Calculated properties

DFT-PBEsol predicts that Co2Si [P63/mmc] has a mean density of states in a window of roughly ±0.2 eV centred on EF of 0.939 states/eV per atom.
MACE-MPA-0 (machine-learned potential) gives B2 rhodium aluminide a volume per atom of 13.5 A^3/atom.
DFT-PBE predicts that monoclinic intermetallic MnFeNi [Cm] has a mean density of states in a window of roughly ±0.4 eV centred on EF of 1.348 states/eV per atom and a highest spin moment of any atom of 1.920 μB.
SevenNet-0 (machine-learned potential) gives orthorhombic hafnium zirconium tin oxide (Hf₂ZrSnO₈) [Amm2] a volume per atom of 11.6 A^3/atom.
PET-MAD-S 1.6 (machine-learned potential) gives orthorhombic ordered In₀.₆₂₅Ga₀.₃₇₅ [Pmmm] (remark: without LO-TO splitting) an ω_max(Γ) of 133 1/cm.
DFT-PBE predicts that CoAuSi2 [Pmn21] has a cell length a of 3.511 angstrom, a b lattice parameter of 5.483 angstrom, a cell parameter along the c axis of 5.945 angstrom, a calculated density of 9.057 g/cc and a ⟨dNN⟩ of 2.355 angstrom.
DFT-PBEsol predicts that cubic GeHf₅N₈ [F4̄3m] has a me* of 0.60 m_0.
DFT (LDA) gives CaGaAlTe4 [I222] a me* of 0.20 m_0.
SCC-DFTB (tight binding) predicts that hcp metallic silver [P6₃/mmc] (initial structure: hcp) has a compression modulus of 107 GPa. Experiment gives Ag (Fm-3m) a bulk modulus of 100.7 GPa (298 K, isothermal).
HSE06@PBE gives cubic NaTaO3 [Pm-3m] a theoretical band gap Eg of 4.06 eV. In experiments on NaTaO3 (perovskite), the band gap is 4.0 eV (undoped photocatalyst).
GLLB-SC gives CaCl2-type calcium dibromide (ε_[010] = -1%, uniaxial) a me* of 0.36 m_0.
DFT-PBE predicts that trigonal Mg₆S₃Te₂Se [P31m] (+1% biaxial (0001) strain at constant perpendicular cell length) has a ⟨dNN⟩ of 2.551 angstrom, a d_min(Te–first shell) of 2.760 angstrom and a largest Te–ligand distance in the first coordination shell of 2.836 angstrom.
DFT-PBEsol predicts that monoclinic Ni₃CoGe₂Si₂ [Pm] (under biaxial strain of +2.25% in the (001) plane) has a volume per atom of 12.6 A^3/atom.
DFT-PBE gives trigonal intermetallic AuCu₉Ga₂ [P3m1] a cell length a of 2.729 angstrom, a cell parameter along the c axis of 25.11 angstrom, a calculated density of 9.313 g/cc, a ⟨dNN⟩ of 2.589 angstrom, a d_min(Au–first shell) of 2.729 angstrom and a largest Au–ligand distance in the first coordination shell of 2.793 angstrom.
GFN1-xTB (tight binding) predicts that rhombohedral ordered PbSe₀.₂₅Te₀.₇₅ [R3̄m] (ε_[112̄0] = +1.5%, uniaxial) has a volume per atom of 29.1 A^3/atom.
DFT-HSE06 gives monoclinic GeSi₂O₆ [C2] (under biaxial strain of +1% in the (001) plane) a theoretical min. direct gap of 6.951 eV.
PBE+U gives orthorhombic intermetallic Gd₃Rh₂Ga₂ [Pbcm] a heat of formation of -0.76 eV atom⁻¹.
DFT-PBEsol gives rhombohedral barium strontium hafnium oxide (BaSrHf₂O₆) [R3m] a calculated density of 7.973 g/cc, a ⟨dNN⟩ of 2.219 angstrom, a cell length a of 5.844 angstrom, a cell parameter along the c axis of 14.32 angstrom and an average distance from the Hf site to its 6 nearest neighbors of 2.067 angstrom.
HSE06@PBE gives a sheet of SnO (-0.8% biaxial strain in its plane) a theoretical band gap Eg of 3.28 eV.
PBE+D3(BJ) predicts that MnReS4 [P-1] (-2.25% uniaxial strain along [001], other dimensions held) has a theoretical min. direct gap of 0.760 eV.
DFT-r2SCAN gives orthorhombic PbHfSrBaO₆ [Pmm2] (remark: doubtful) a direction-averaged hole mass mh (harmonic mean) of 1.248 m_0.
DFT-PBEsol gives trigonal hafnium titanium molybdenum nitride (HfTi₂Mo₃N₆) [P3m1] (under biaxial strain of -0.8% in the (0001) plane) a volume per atom of 9.9 A^3/atom.
DFT (LDA) gives CsBiO3 [Pm-3m] (-2.4% uniaxial strain along [001], other dimensions held) a total energy per atom referenced to zero strain of 6.718 meV/atom and an applied uniaxial stress (σ > 0 for tension) of -5.570 GPa.
B3LYP gives cubic lead monosulfide [Fm3̄m] (keeping the PbSe lattice) a theoretical band gap Eg of 1.83 eV. When unstrained PbS (NaCl type, Fm-3m) is measured, the band gap is 0.42 eV (300 K, direct).